Calculated properties

pseudocubic Si3P4 (P-43m) / r2SCAN / vibrational Helmholtz free energy at 50 K: 58 meV atom⁻¹ / vibrational Helmholtz free energy at 100 K: 57 meV atom⁻¹ / vibrational Helmholtz free energy at 200 K: 48 meV atom⁻¹ / vibrational Helmholtz free energy at 298 K: 31 meV atom⁻¹ / vibrational Helmholtz free energy at 600 K: -58 meV atom⁻¹ / vibrational Helmholtz free energy at 1000 K: -234 meV atom⁻¹